First-principles data

Calculations on the CsCl-type RuAl(110) / about 10 Å of melt-quenched Ta3SiN2 / CsCl-type RuAl(110) junction (lowest-energy structure of 3 small-cell samples, stack written from bottom to top, close-packed directions parallel) with DFT (PBEsol) (remark: the same calculation in r2SCAN missed its lab check; a learned potential made the glass) yield a lowest unrelaxed work of separation among the cuts of 4.51 J/m2, a relaxed work of separation at the weakest rigid cut of 4.45 J/m2, a rigid work of separation (between the lower RuAl and the Ta3SiN2) of 4.72 J/m² and a rigid work of separation (between the Ta3SiN2 and the upper RuAl) of 4.70 J/m².
With r2SCAN meta-GGA, we obtain for the L12 Al3Sc(111) / about 10 Å of melt-quenched TiN / L12 Al3Sc(111) junction (mean of 3 small samples, listed from the bottom up, close-packed rows parallel, the two leads twinned) (remark: this method missed its lab check; a learned potential made the glass; the film has reacted with the leads; it has moments that may be an artifact) a lowest unrelaxed work of separation among the cuts of 2.50 J/m2.
With r2SCAN meta-GGA, we obtain for the C54 TiSi2(001) / about 5 Å of melt-quenched TiN / C54 TiSi2(001) junction (the lowest in energy of 3 small samples, listed from the bottom up, close-packed rows parallel, with a the shortest axis and c the longest) (remark: this method missed its lab check; a learned potential made the glass; the film has reacted with the leads; it has moments that may be an artifact) a lowest unrelaxed work of separation among the cuts of 3.71 J/m2, a rigid work of separation (between the lower TiSi2 and the TiN) of 3.85 J/m² and a rigid work of separation (between the TiN and the upper TiSi2) of 4.02 J/m².
With r2SCAN meta-GGA, we obtain for the Si-terminated fluorite NiSi2(111) / about 10 Å of melt-quenched TiN / Si-terminated fluorite NiSi2(111) junction (lowest-energy pick from 3 small samples, bottom up, close-packed rows parallel, leads twinned with respect to each other) (remark: this method missed its lab check; a learned potential made the glass) a lowest unrelaxed work of separation among the cuts of 2.42 J/m2, a relaxed work of separation at the weakest rigid cut of 2.16 J/m2, a rigid work of separation (between the lower NiSi2 and the TiN) of 2.72 J/m² and a rigid work of separation (between the TiN and the upper NiSi2) of 2.96 J/m².
With r2SCAN meta-GGA, we obtain for fcc Cu(111) / ≈20 Å melt-quenched a-TaN / fcc Cu(111) (mean of 3 small samples, listed from the bottom up, close-packed rows parallel, the two leads aligned) (remark: this method missed its lab check; a learned potential made the glass) a lowest unrelaxed work of separation among the cuts of 2.67 J/m2 and a relaxed work of separation at the weakest rigid cut of 1.86 J/m2.
Calculations on fcc Al(111) / ≈10 Å melt-quenched a-TiN / fcc Al(111) (selected as lowest-energy of 3 small samples, stacking from the bottom, close-packed rows parallel, aligned leads) with RPBE (remark: the same calculation in r2SCAN missed its lab check; a learned potential made the glass; the film has reacted with the leads) yield a lowest unrelaxed work of separation among the cuts of 1.34 J/m2, a relaxed work of separation at the weakest rigid cut of 1.32 J/m2, a rigid work of separation between the lower Al and the TiN of 6.18 J/m2 and a rigid W_sep at the TiN/upper Al interface of 3.94 J/m2.
With r2SCAN meta-GGA, we obtain for the L12 Al3Sc(111) / about 5 Å of melt-quenched TaN / L12 Al3Sc(111) junction (selected as lowest-energy of 3 small samples, stacking from the bottom, close-packed rows parallel, aligned leads) (remark: this method missed its lab check; a learned potential made the glass; the film has reacted with the leads) a lowest unrelaxed work of separation among the cuts of 2.66 J/m2, a rigid work of separation (between the lower Al3Sc and the TaN) of 4.37 J/m² and a rigid work of separation (between the TaN and the upper Al3Sc) of 4.52 J/m².
Calculations on cleavage on the (211) plane of Si in Fd-3m (a cut that shares one atomic plane's atoms between the two sides) with PBEsol on rescaled r2SCAN geometries (remark: not checked against measurements; may be of another magnetic state; this cut was chosen for its relaxed work, and a flat one may break fewer bonds) yield an unrelaxed cleavage energy (total for both faces) of 4.15 J/m2 and a peak cohesive stress in unrelaxed cleavage, approximated by the stress at r2SCAN's peak-stress opening of 24.3 GPa.
With DFT (PBEsol), we obtain for Ru(hcp)(0001) / a-W2B, about 10 Å, melt-quenched / Ru(hcp)(0001) (lowest-energy structure of 3 small-cell samples, stack written from bottom to top, close-packed directions parallel) (remark: the same calculation in r2SCAN missed its lab check; a learned potential made the glass; the film has reacted with the leads) a lowest unrelaxed work of separation among the cuts of 5.76 J/m2, a relaxed work of separation at the weakest rigid cut of 5.38 J/m2, a rigid work of separation between the lower Ru and the W2B of 6.53 J/m2 and a rigid W_sep at the W2B/upper Ru interface of 6.14 J/m2.
Calculations on the bcc W(110) / about 10 Å of melt-quenched W2B / bcc W(110) junction (the lowest in energy of 3 small samples, listed from the bottom up, close-packed rows parallel) with DFT (PBEsol) (remark: the same calculation in r2SCAN missed its lab check; a learned potential made the glass; the film has reacted with the leads) yield a lowest unrelaxed work of separation among the cuts of 6.52 J/m2, a relaxed work of separation at the weakest rigid cut of 5.77 J/m2, a rigid work of separation between the lower W and the W2B of 6.52 J/m2 and a rigid W_sep at the W2B/upper W interface of 7.04 J/m2.
With DFT (PBEsol), we obtain for fcc Rh(111) / ≈15 Å melt-quenched a-TaN / fcc Rh(111) (selected as lowest-energy of 3 small samples, stacking from the bottom, close-packed rows parallel, aligned leads) (remark: the same calculation in r2SCAN missed its lab check; a learned potential made the glass) a lowest unrelaxed work of separation among the cuts of 3.91 J/m2, a relaxed work of separation at the weakest rigid cut of 3.74 J/m2, a rigid work of separation between the lower Rh and the TaN of 5.96 J/m2 and a rigid W_sep at the TaN/upper Rh interface of 6.29 J/m2.
Calculations on Ru(hcp)(0001) / a-RuO2, about 7 Å, melt-quenched / Ru(hcp)(0001) (lowest-energy structure of 3 small-cell samples, stack written from bottom to top, close-packed directions parallel) with RPBE (remark: the same calculation in r2SCAN missed its lab check; a learned potential made the glass; the film has reacted with the leads) yield a lowest unrelaxed work of separation among the cuts of 1.66 J/m2, a relaxed work of separation at the weakest rigid cut of 0.89 J/m2, a rigid work of separation between the lower Ru and the RuO2 of 4.04 J/m2 and a rigid W_sep at the RuO2/upper Ru interface of 4.12 J/m2.